DFT results

Q: What does PBE0-D3(BJ)//ωB97X-D3(BJ) give for gaseous ZnEt(OiPr) (name: ethyl(isopropoxo)zinc) (remark: not checked against measurements)?
A: The vertical ionization energy is 8.93 eV and the adiabatic ionization energy is 8.56 eV.

Task: estimate the B2GP-PLYP-D3(BJ)//ωB97X-D3(BJ) result for gaseous Zr(OMe)4(OH2) (name: aquatetramethoxozirconium) (remark: not checked against measurements).
Answer: vertical ionization energy 9.66 eV and adiabatic ionization energy 8.33 eV

Q: What does ωB97M-V//ωB97X-D3(BJ) give for gaseous SiEt3Cl (name: chlorotriethylsilane) (remark: not checked against measurements)?
A: The vertical ionization energy is 9.92 eV and the adiabatic ionization energy is 9.07 eV.

Q: What does B2GP-PLYP-D3(BJ)//ωB97X-D3(BJ) give for gaseous CpH (name: cyclopentadiene)?
A: The vertical ionization energy is 8.57 eV and the adiabatic ionization energy is 8.35 eV.

Task: estimate the r2SCAN-D4//ωB97X-D3(BJ) result for gaseous AlMe(OtBu) (name: (tert-butoxo)(methyl)aluminium) (remark: not checked against measurements).
Answer: vertical ionization energy 7.08 eV, adiabatic ionization energy 6.32 eV, vertical electron affinity 0.60 eV, adiabatic electron affinity 0.90 eV and anion vertical detachment energy 1.13 eV

Task: estimate the B2GP-PLYP-D3(BJ)//ωB97X-D3(BJ) result for gaseous Ti(SiH3)4 (name: tetrakis(silyl)titanium) (remark: not checked against measurements; spin-contaminated).
Answer: vertical ionization energy 9.31 eV

Q: What does PBE0-D3(BJ)//ωB97X-D3(BJ) give for gaseous InCl3(OH2) (name: aquatrichloroindium) (remark: not checked against measurements)?
A: The vertical ionization energy is 10.87 eV, the adiabatic ionization energy is 10.14 eV, the vertical electron affinity is 0.67 eV, the adiabatic electron affinity (the anion is in loosely held pieces) is 2.08 eV and the anion vertical detachment energy (the anion is in loosely held pieces) is 3.83 eV.

Q: What does r2SCAN-D4//ωB97X-D3(BJ) give for gaseous SeBr4 (name: selenium tetrabromide) (remark: not checked against measurements)?
A: The vertical ionization energy is 9.41 eV, the adiabatic ionization energy (the cation is rearranged) is 8.64 eV, the vertical electron affinity is 2.52 eV, the adiabatic electron affinity is 3.92 eV and the anion vertical detachment energy is 4.36 eV.

Q: What does ωB97M-V//ωB97X-D3(BJ) give for gaseous Nb(OEt)2 (name: diethoxoniobium) (remark: not checked against measurements)?
A: The vertical ionization energy is 6.57 eV, the adiabatic ionization energy is 6.46 eV, the vertical electron affinity is 0.52 eV, the adiabatic electron affinity is 0.59 eV and the anion vertical detachment energy is 0.59 eV.

Q: What does ωB97M-V//ωB97X-D3(BJ) give for gaseous GaCl2(OtBu) (name: (tert-butoxo)dichlorogallium) (remark: not checked against measurements)?
A: The vertical ionization energy is 10.34 eV, the adiabatic ionization energy is 9.48 eV, the vertical electron affinity is 0.02 eV, the adiabatic electron affinity is 1.49 eV and the anion vertical detachment energy is 3.01 eV.

Task: estimate the ωB97M-V//ωB97X-D3(BJ) result for gaseous PCl2(NHtBu) (name: (tert-butylamino)dichlorophosphine) (remark: not checked against measurements).
Answer: vertical ionization energy 9.40 eV, adiabatic electron affinity (the anion is in loosely held pieces) 1.04 eV and anion vertical detachment energy (the anion is in loosely held pieces) 3.92 eV

Task: estimate the PBE0-D3(BJ)//ωB97X-D3(BJ) result for gaseous CoOCl2 (name: dichlorooxocobalt) (remark: not checked against measurements).
Answer: vertical ionization energy 11.33 eV, adiabatic ionization energy (the cation is rearranged) 10.57 eV, vertical electron affinity 3.75 eV and anion vertical detachment energy 4.81 eV